DFT results

| crystal | case | functional | remark | result |
|---|---|---|---|---|
| bare TiN(100) | reaction MoCl5 → MoCl4* + Cl* at a full inhibitor layer of trimethoxy(phenyl)silane (bound by SiPh(OMe)3 → SiC8H11O2* + CH3O*; 1.1 per nm²), 1.78 nm² cell | r2SCAN+rVV10 | its electronic state is in doubt | Bader charge of the reacting Ti atom at the transition state 1.77 e; Bader charge of the reacting Mo atom at the transition state 1.32 e; Bader charge of the reacting Cl atom at the transition state -0.69 e |
| bare TiSi₂(001) in the C54 phase | reaction BuPO3H2 → O2P(OH)Bu* + H* (by O-H scission; BuPO3H2 = butylphosphonic acid), 1.57 nm² cell | r2SCAN+rVV10 | the slab has a lower form | Bader charge of the reacting Ti atom at the transition state 1.44 e; Bader charge of the reacting Si atom at the transition state -0.44 e; Bader charge of the reacting H atom at the transition state 0.17 e |